Computed values

According to r2SCAN+SOC, CdPd$_6$V$_3$Zn$_2$ [Cmmm] (remark: doubtful: it includes the strain energy of another functional's geometry) has an excess enthalpy over a mechanical mixture of P4/mmm VPd$_2$Zn and P4/mmm VPd$_2$Cd of 14.74 meV/atom.